Simulation summary

When Ti(N(CH3)2)2(CH3)Cl adsorbed on Al-terminated γ-TiAl(110) is calculated with rev-vdW-DF2, the maximum Ti–N bond distance in the adsorbate is 2.29 angstrom, the maximum C–N bond distance in the adsorbate is 1.49 angstrom and the intra-adsorbate Ti–Cl bond length is 2.43 angstrom.
We ran rev-vdW-DF2 on Ti(N(CH3)2)2 adsorbed on Si/Ti-terminated Ti5Si3(0001) (remark: the program warned about an electronic state) and found that its maximum Ti–N bond distance in the adsorbate is 2.13 angstrom and its maximum C–N bond distance in the adsorbate is 1.48 angstrom.